Computed values

When Cd₄SSeTe₂ (space group I4̄) is calculated with PBEsol, the formation enthalpy is -0.48 eV atom⁻¹. When CdMo₃ (space group Pm3̄n) is calculated with PET-OMat-S (machine-learned potential), the formation enthalpy is 0.40 eV atom⁻¹. We ran vdW-DF3-opt1 on HfIr (space group P4/mmm) and found that its formation enthalpy is -0.92 eV atom⁻¹. Experiment gives HfIr (phase not stated) a formation enthalpy of -196.1 kJ/mol (crystal structure not reported). When Ta₂V (space group P4/mmm) is calculated with PET-OMAD-S (machine-learned potential), the formation enthalpy is 0.02 eV atom⁻¹.